DFT results

Ag4Al3 (I4mm) / r²SCAN / lattice constant a: 2.853 Å / lattice constant c: 28.61 Å